{"formula": "CeZrO2S2", "sg": "R3m", "case": "sheet, 1 layer", "xc": "PBE+D3(BJ)", "ΔEf [eV per atom]": -2.49}
{"formula": "monoclinic InGa2Al2P2As3", "sg": "Pm, #6", "xc": "PBEsol", "ΔEf [eV per atom]": -0.35}
{"formula": "MgZn4O5", "sg": "Cm", "xc": "PBEsol", "ΔEf [eV per atom]": -1.71}
{"formula": "tetragonal hafnium vanadium nickel silicide (HfVNiSi2)", "sg": "I-4m2, #119", "xc": "PBEsol", "ΔEf [eV per atom]": -0.55}
{"formula": "cubic Ga4As3P", "sg": "P-43m, #215", "xc": "SCAN", "ΔEf [eV per atom]": -0.39}
{"formula": "Mn2IrCoGe2", "sg": "P-6m2", "xc": "PBEsol", "ΔEf [eV per atom]": -0.17}
{"formula": "LaYTaNbO8", "sg": "C2", "xc": "r2SCAN", "remark": "doubtful: it includes the strain energy of another functional's geometry", "ΔEf [eV per atom]": -3.51}
{"formula": "monoclinic ThTe2I2", "sg": "C2/m, #12", "xc": "PET-MAD-S 1.6+D3(BJ) (machine-learned potential)", "ΔEf [eV per atom]": -1.36}
{"formula": "MgZn3O4", "sg": "Cm", "xc": "LAK", "remark": "doubtful: it includes the strain energy of another functional's geometry", "ΔEf [eV per atom]": -2.09}
{"formula": "hexagonal intermetallic Co4Cu3Ag", "sg": "P-6m2, #187", "xc": "optB86b-vdW", "remark": "doubtful: it includes the strain energy of another functional's geometry", "ΔEf [eV per atom]": 0.28}
{"formula": "orthorhombic TiSi3O8", "sg": "Immm, #71", "xc": "PBEsol", "ΔEf [eV per atom]": -2.82}
{"formula": "tetragonal vanadium molybdenum oxide (VMoO5)", "sg": "P4/n, #85", "xc": "vdW-DF-cx", "remark": "doubtful: it includes the strain energy of another functional's geometry", "ΔEf [eV per atom]": -2.27}